With rev-vdW-DF2 on r2SCAN+rVV10 geometries, we obtain for one CH4 molecule in GeS2 (amorphous) (in the limiting constriction of one cell, whose centre lies 2.3 Å from the nearest atom of the undistorted network, shortest contact 2.63 Å for H···S) (remark: not checked against measurements; a learned potential made the glass; the top is approximate, as no saddle converged) a percolation barrier for permeation through the glass, measured from the free gas of 0.52 eV and a diffusion barrier (highest point on the lowest-barrier path through the glass, relative to the lowest-energy site) of 0.87 eV.
With r2SCAN on HSE06 geometries, we obtain for interstitial Co (Co_{i}) in zincblende Si0.5Ge0.5 (an ordered alloy, charge 0, spin 3/2, about Td symmetry, nucleus: Ge with 4 Si at 2.40 Å, 4.81 Å from the atom with the most spin, mean of 4 alike) a local spin population from Voronoi analysis of 0.000 electrons.
Calculations on the gas-phase reaction Hf(CH3O)(MeCp)2(CH3) + cyclo[NHSiH2NHSiH2] → Hf(NHSiH2NHSiH2(cyclo[C(CH3)CHCHCHCH]))(CH3O)(MeCp)(CH3) (second reactant: a molecular model of a silazane ring of two Si; surface modeled: silicon nitride) with r2SCAN-D4//ωB97X-D3(BJ) (remark: not checked against measurements; the new group bends back onto the metal, which a surface may not allow; a structure keeps a stray imaginary mode) yield an enthalpy of reaction at 298 K of 0.3 kJ/mol.
Calculations on the etch step PF3(g) → F (on 3 Y) + PF2 (on 1 O and 1 Y) (PF3 breaking its P-F bond) on clean bixbyite Y2O3(111) surface (1.94 nm² supercell) with HSE06-D3(BJ)//r2SCAN+rVV10 (remark: not checked against measurements) yield a reaction energy from separated reactants to product of -2.97 eV.
Calculations on ZnO (wurtzite), Co content 16.7% of cation sites (unstressed, disorder represented by a single Zn40Co8O48 quasirandom cell) with hybrid DFT (HSE06) (remark: not checked against measurements; an electronic state is unsure) yield an open-circuit LA velocity along c, vL^D of 6.44 km s⁻¹.
With PBEsol ΔSCF on r2SCAN geometries, we obtain for Si on Hf's site next to Sr on Hf's site in HfZrO4 [Pc] (polar orthorhombic phase, Hf and Zr in alternate (001) planes, charge -2, atom: Sr with 8 O at 2.35 to 3.02 Å, part of the defect) (remark: such values missed their lab check, which had only other elements) a Sr 3d core-level binding energy shift relative to substitutional Sr on the Hf site in charge state -2 of 0.54 eV.
With DFT (r2SCAN), we obtain for the (11-20) face of MoC (molybdenum monocarbide) [P-6m2] (structure type: WC, slab: 16.0 Å, cell: 1×1 (relaxed), plane spacing at cut: 1.46 Å, termination: Mo + C on both sides, site: C, depth below outermost atom: 1.36 Å) a vertical shift from the bulk lattice site (positive towards the vacuum) of 0.00 Å, a lateral atomic relaxation from the bulk-truncated position of 0.03 Å, a net Bader charge of -1.34 e and a minimum C-Mo distance of 2.176 Å.
Calculations on an O atom (neighbours Zn at 1.93 Å (which has 4 O), Zn at 2.00 Å (4 O), In at 2.10 Å (5 O), Zn at 2.16 Å (5 O); 2.53 Å from the defect) at an O vacancy (charge +2; the missing O was bonded to 3 In and 2 Zn; nearest metals In at 2.5 Å, In at 2.5 Å, Zn at 2.5 Å, In at 2.6 Å and Zn at 2.7 Å) in amorphous In-Zn oxide (In:Zn = 1:5) (1 eV broadening, energy scale calibrated to ZnO's measured peak) with r2SCAN with a full core hole (remark: not checked against measurements; a learned potential made the glass) yield an absolute height of the 1st of 2 peaks in the oxygen K-edge absorption spectrum of 1.00 Mb and a σ_abs at O K-edge peak 2 of 2 of 1.01 Mb.
Calculations on a substitutional Rh impurity (RhOs) in Os (osmium) [P6_3/mmc] with PBEsol on r2SCAN geometries (remark: not checked against measurements) yield an E_sol(Rh) vs. bulk Rh of 0.10 eV.
Calculations on the vacancy-B pair (VAs–BGa) in GaAs (gallium monoarsenide) (net magnetization 0 μB (q = +1), 1 μB (q = 0), metastable geometry for q = 0) with hybrid DFT (HSE06) (remark: such barriers missed their lab check, and real ones can be far lower) yield a classical electron trapping barrier from configuration-coordinate potential energy curves, defect charge +1 before capture of 0.17 eV, an Eb (Marcus), electron capture, q = +1 of 0.04 eV and an Eb (Marcus), hole capture, q = 0 of 1.08 eV.
Calculations on the gas-phase ion-pair formation e⁻ + MoF5(hmds) → MoF5⁻ + hmds⁺ (rearranged) + e⁻ (hmds: bis(trimethylsilyl)amido) with PBE0-D3(BJ)//ωB97X-D3(BJ) (remark: not checked against measurements) yield a thermochemical threshold at 0 K of 4.81 eV.
With hybrid DFT (HSE06), we obtain for the Mg-Be pair (MgB–BeB) in c-boron nitride (most favourable atomic arrangement for each defect charge) (remark: not checked against measurements) a hydrostatic strain-induced shift in formation energy for charge state q = 0 at ΔV/V = -1.5% of 465 meV, a hydrostatic strain-induced shift in formation energy for charge state q = 0 at ΔV/V = +1.5% of -459 meV, a formation energy relative to the unstrained crystal at -2% biaxial strain in the (001) plane, most stable orientation, defect charge 0 of 764 meV, a formation energy relative to the unstrained crystal at +2% biaxial strain in the (001) plane, most stable orientation, defect charge 0 of -1094 meV, a formation enthalpy change of the defect in charge state 0 with uniaxial loading along [110] to -1% strain, preferred orientation of 161 meV and a formation enthalpy change of the defect in charge state 0 with uniaxial loading along [110] to +1% strain, preferred orientation of -284 meV.
With r2SCAN with a full core hole, we obtain for an O atom (neighbours In at 2.19 Å (which has 6 O), In at 2.20 Å (5 O), In at 2.25 Å (6 O), In at 2.30 Å (6 O); 2.02 Å from the defect) at an O vacancy (charge +2; the missing O was bonded to 2 In and 2 Ga; nearest metals Ga at 2.3 Å, Ga at 2.3 Å, In at 2.4 Å, In at 2.4 Å and In at 3.6 Å) in non-crystalline In-Ga oxide of metal composition In:Ga = 2:1 (broadened by 1 eV, energy scale aligned to the experimental peak of ZnO) (remark: such values missed their lab check; a learned potential made the glass) an onset energy of the oxygen K-edge NEXAFS spectrum at the 0.25 Mb level of 531.35 eV, an E_centroid (O K-edge XAS, 528–548 eV) of 537.92 eV, an energy position of peak 1 of 2 in the O K-edge X-ray absorption near-edge structure of 533.2 eV and an absorption peak position E_peak at the O K edge (peak 2 of 2) of 537.9 eV.
With DFT (r2SCAN), we obtain for the S-Al pair (SO–AlSi) in low quartz (silicon(IV) oxide) (charge +1, C1 symmetry, atom: the defect's Al, with 4 O as neighbours) (remark: the structure may be metastable in r2SCAN) a largest principal self-force constant with all other atoms frozen of 42.3 eV/Å², a middle eigenvalue of the on-site force-constant matrix with all other atoms held fixed of 22.3 eV/Å² and a minimum principal value of the onsite force-constant tensor Φii (all other atoms clamped) of 12.5 eV/Å².
Calculations on O_i at the a-SiO2/a-InGaZnO4 interface (model no. 2) (inside the amorphous SiO2 film, 1.1 Å off interface 2, +1 state bonded to 1 indium and 1 oxygen, -2 state bonded to 3 indium) with hybrid DFT (HSE06) (remark: one site in one model; a metastable level; the glass itself may hold the carrier; includes a wider rearrangement of the stack; the defect moves or rebonds away from this site; not converged with the cell's size; this method missed its lab check; includes rebonding) yield a ΔQ (0/-1) of 32.2 amu^½ Å.
Calculations on the vacancy-Zn pair (VGa–ZnGa) in InGaZnO4 (indium gallium zinc oxide) [P2/m] (cation-ordered structure, total magnetic moment 1 μB for q = -1 and 0 μB for q = -2) with DD-r2SCAN (remark: one charge is never the lowest (negative U); the spin is unsure; the pair isn't bound at some charges) yield a (2-/-) charge transition level above the VBM of 2.89 eV and a (2-/-) charge transition level below the CBM of 1.19 eV.
Calculations on a substitutional Ru impurity (RuGe) in Ge (germanium) (at the measured lattice, charge -1, spin 1/2, about C3v symmetry, nucleus: Ru with 4 Ge at 2.34 to 2.37 Å, part of the defect and with the most spin) with hybrid DFT (HSE06) (remark: sensitive to the k-mesh) yield a local spin population from Voronoi analysis of 0.427 electrons, a s contribution to the site's PAW-sphere spin magnetisation of 0.002 electrons, a p-orbital spin population in the atom's PAW sphere of 0.023 electrons, a Nd↑ − Nd↓ in the atom's PAW sphere of 0.289 electrons and a f-orbital spin population in the atom's PAW sphere of -0.001 electrons.
With DFT (r2SCAN), we obtain for an O atom (bonded to 4 In at 2.11 to 2.36 Å) in non-crystalline In-Zn oxide of metal composition In:Zn = 5:1 (no defects, quench #3) (remark: such values missed their lab check; a learned potential made the glass) a ¹⁷O C_Q of 1.94 MHz and an asymmetry ηQ of the quadrupole coupling tensor of 0.23.
With HISS + one-dimensional multiphonon theory with HSE06 coupling, we obtain for the vacancy-P pair (VN–PN) in GaN (gallium mononitride) (net spin moment: 0 μB for charge +3, 1 μB for charge +2) (remark: one charge is never the lowest (negative U); the repulsion is overstated; such values missed their lab check badly, and real capture can be far faster) a hole capture cross section by direct multiphonon emission at room temperature for the defect in charge state +2 of 1.6e-19 cm².
With hybrid DFT (HSE06), we obtain for an Al vacancy near the pseudomorphic Al0.25Ga0.75N/GaN(0001) interface (3.5 Å from interface 2 into the Al0.25Ga0.75N facing the N-polar (000-1) face of GaN, bonded to 4 N) (remark: one site in one model) a net spin moment, q = -1 of 2 μ_B, a shortest N···N separation across the vacancy, charge state -1 of 3.43 Å and a largest Hirshfeld atomic magnetic moment, on N, in charge state -1 of 0.74 μ_B.
Calculations on the recoil ejection of F from the surface of hydroxylated monoclinic HfO2(-111), with 2.3 terminal OH and 2.3 bridging OH per nm², then modified (OH replaced by F: 3.1 per nm²) (kick along the outward normal to the F atom, which has 2 F-Hf bonds to the surface and lies 0.81 Å below the highest atom, 1.31 nm² cell at 0 K) with r2SCAN molecular dynamics (remark: not checked against measurements) yield an outward kinetic energy of the emitted fluorine atom far from the surface, estimated for a recoil of 8.395 eV of 0.58 eV and an outward kinetic energy of the emitted fluorine atom far from the surface, estimated for a recoil of 10.14 eV of 2.31 eV.
Calculations on N replacing O (NO) in baddeleyite (zirconium(IV) oxide) (O site, CN = 3 (Zr), d_avg = 2.09 Å, M = 1 μB (q = 0), 0 μB (q = -1), metastable at q = -1) with HISS (remark: one charge is never the lowest (negative U); such values missed their lab check) yield a vertical emission energy for recombination of a conduction band electron with the defect in charge state 0 of 2.13 eV and a vertical excitation energy from the defect level to the CBM, initial charge state -1 of 4.67 eV.
With ωB97X-D3(BJ), we obtain for the transition state of the gas-phase ligand exchange Ru(acac)2(CO)2 + Al(CH3)2Cl → Ru(acac)Cl(CO)2 + Al(acac)(CH3)2 (singlet path, step 2 of 2; acac: acetylacetonate) an interatomic distance R(Ru-O) for the bond cleaved during the reaction of 2.10 Å, a Mayer bond order of the Ru–O bond broken in the reaction of 0.33, an interatomic distance R(Al-Cl) for the bond cleaved during the reaction of 2.39 Å, a Mayer bond order of the Al–Cl bond broken in the reaction of 0.51, a ruthenium–chlorine distance for the bond that the reaction forms of 2.40 Å and a Mayer bond order of the new Ru–Cl bond made by the reaction of 0.63.
With PBEsol on HSE06 geometries, we obtain for Au replacing Ga (AuGa) in GaP (gallium monophosphide) (charge +1, spin 3/2, about Td symmetry, nucleus: Ga with 4 P at 2.36 Å, 7.7 Å from the atom with the most spin, mean of 12 alike) (remark: the ground state is unsure; a mean over unlike nuclei or directions; not a gapped ground state in this method; the isotropic part lacks core polarization) a gallium-69 contact hyperfine constant of 1.84 MHz and an anisotropic part (A∥ − a_iso)/2 of the ⁶⁹Ga hyperfine interaction of 0.58 MHz.
With LAK on r2SCAN geometries, we obtain for an H atom (neighbours In at 1.76 Å (which has 4 O), Zn at 1.94 Å (3 O); nearest O at 2.67 and 2.76 Å) at an O vacancy holding one H (charge -1; as H on metal; the missing O was bonded to 1 In, 1 Ga and 1 Zn; nearest metals Zn at 1.7 Å, Ga at 1.9 Å, In at 2.6 Å, Ga at 3.0 Å and Ga at 3.4 Å) in amorphous multicomponent oxide with In, Ga and Zn cations in a mole ratio of 1:2:1 (remark: such values missed their lab check, which had only other elements; a learned potential made the glass; it may ionize in a larger cell; metals trap two of the electrons, and in HSE06 such forms are almost never as stable as charge +1) a ²H quadrupole coupling constant C_Q of 0.064 MHz and an asymmetry ηQ of the quadrupole coupling tensor of 0.18.
With DFT (r2SCAN), we obtain for an O atom (bonded to 2 In and 2 Zn; 3.01 Å from the defect) at interstitial H (charge -1; as H on metal; nearest metals Zn at 1.6 Å, Zn at 1.7 Å, Zn at 3.2 Å, Zn at 3.2 Å and Zn at 3.2 Å) in non-crystalline In-Zn oxide of metal composition In:Zn = 1:2 (remark: such values missed their lab check; a learned potential made the glass; usually not the lowest form at this charge) a ¹⁷O C_Q of -1.98 MHz and an asymmetry ηQ of the quadrupole coupling tensor of 0.49.
With DFT (r2SCAN), we obtain for ZnTe (F-43m) with N on 1.56% of the Te sites (2.8×10²⁰ cm⁻³) (periodic array of neutral dopants, at the undoped r2SCAN+rVV10 lattice, no spin-orbit coupling) (remark: not checked against measurements) a band velocity at the Fermi surface normalized to the undoped band's (corrected for the dopant array's band folding) of 0.96, an unfolded spectral weight at the Fermi level of 96 %, a N-projected weight of the band at EF of 0.7 % and a host band weight on the substitution site before doping (at the Fermi surface) of 1.3 %.
With PBEsol ΔSCF on HSE06 geometries, we obtain for a Si atom (bonded to 1 H at 1.48 Å, 1 N at 1.71 Å and 2 Si at 2.32 to 2.33 Å; bonded to the added H; 1.3 Å into the Si from the interface) at interstitial H (charge +1; 0.1 Å into the Si from the interface) in a stack of Si4O5N2 on Si(001) (remark: atoms' shifts narrowly missed their lab check; one small model of the interface; includes a wider rearrangement of the stack; atoms move off their sites; the frozen core made Si's shifts 12% too large in test molecules) an EB(Si 2p, with defect) − EB(Si 2p, same atom without defect) of -0.61 eV, a Si 2p ΔBE, initial-state part (with defect minus without, same atom) of -0.59 eV and a contribution of final-state screening to the silicon 2p XPS shift compared with the same atom without the defect of -0.02 eV.
Calculations on Tc replacing Ti (TcTi) in antiferrodistortive strontium titanium trioxide (charge -1, spin 1, about C2h symmetry, nucleus: O with 2 Ti at 1.92 to 1.98 Å and 3 Sr at 2.74 to 2.78 Å, 4.39 Å from the atom with the most spin, mean of 4 alike) with DD-PBE0 on HSE06 geometries (remark: some of the distortion may be the host's own) yield an isotropic part of the ¹⁷O hyperfine tensor of -0.62 MHz, an electron–nuclear dipolar coupling constant T for ¹⁷O (A∥ = A_iso + 2T) of -0.36 MHz, a ¹⁷O NQCC of -0.96 MHz and a local spin population from Voronoi analysis of 0.001 electrons.
Calculations on the reactant complex of the gas-phase ligand exchange TiCpCl3 + Zn(C2H5)2 → Ti(C2H5)CpCl2 + Zn(C2H5)Cl (singlet state) with ωB97M-V//ωB97X-D3(BJ) (remark: not checked against measurements) yield an enthalpy relative to the separated reactants at 298 K of -30.3 kJ/mol.
Calculations on SiH3CH2CHCH2* → CH2CHCH2* + SiH3* on the Ni/Si-terminated NiSi(010) surface (b < a < c) with harmonic transition-state theory on r2SCAN+rVV10//rev-vdW-DF2 (remark: the same calculation in rev-vdW-DF2 missed its lab check on barriers; a pose with a barely broken bond is lower; a much lower path may exist) yield a base-10 logarithm of the per-site reverse rate constant in s⁻¹ at 300 °C and unit coverages of 1.1.
Calculations on diffusion of Ca-site Cd via Ca vacancies in fluorite calcium difluoride (path: the lowest for long-range travel, charge -2) with DFT-PBEsol (remark: not checked against measurements) yield an activation barrier for hopping of 1.99 eV.